According to PBEsol ΔSCF on HSE06 geometries, a Si atom (bonded to 3 O at 1.58 to 1.62 Å and 1 N at 1.76 Å; 0.7 Å into the amorphous Al2SiO5 from the interface at the N face (000-1) of GaN) in a stack of Al₂SiO₅-covered GaN(0001) (remark: atoms' shifts narrowly missed their lab check; one small model of the interface; the frozen core made Si's shifts 12% too large in test molecules) has a ΔE_B(Si 2p) referenced to the average line position inside the a-Al₂SiO₅ layer of -0.44 eV, a Si 2p binding energy shift without final-state screening, measured from the average line inside the amorphous Al₂SiO₅ of -0.11 eV and a final-state contribution to the Si 2p core-level shift relative to the mean line inside the amorphous Al₂SiO₅ of -0.33 eV. At the LAK on r²SCAN geometries level, an O atom (bonded to 3 In and 1 Ga at 1.87 to 2.20 Å) in a-In–Ga–Zn–O with cation ratio In:Ga:Zn = 3:1:1 (quenched sample no. 2, free of defects) (remark: such values missed their lab check; a learned potential made the glass) shows a C_Q(¹⁷O) of 2.50 MHz. At the HSE06 on r²SCAN geometries level, a Zn atom (bonded to 4 O at 1.92 to 2.00 Å) in a-In–Ga–Zn–O with cation ratio In:Ga:Zn = 1:3:6 (quenched sample no. 4, free of defects) (remark: such values missed their lab check; a learned potential made the glass) shows an electric quadrupole interaction constant C_Q(⁶⁷Zn) of 14.3 MHz. According to ωB97M(2)//PBE0-D3(BJ), the gas-phase reaction SiH3(OPh) → SiH3 + OPh (remark: not checked against measurements) has a ΔH_diss(298 K) of the bond of 391.9 kJ mol⁻¹.